DFT results

Formula, Case, Functional, Ge-Ge Wiberg bond order (bond to the leaving group), Intrinsic atomic orbital charge on the central Ge [e], Intrinsic atomic orbital charge on the leaving Ge [e]
first intermediate in the aqueous cleavage of the Ge-Ge bond of Ge(GeH3)2(OH)-GeH3 (a cluster model of germanium) by NH2O⁻, "3 further explicit waters, etchant at 1 mol/L, associative path; at this point: adduct", ωB97M-V/SMD//B3LYP-D4, 0.95, 0.47, 0.25